DFT results

crystal; space group; system; method; remark; longest distance from N to its first shell of neighbours [Å]
trigonal AlB2N3; P3m1; +1% [11-20] uniaxial strain, lateral dimensions fixed; DFT (r2SCAN); doubtful: a label or description may not fit the structure that was computed; 1.691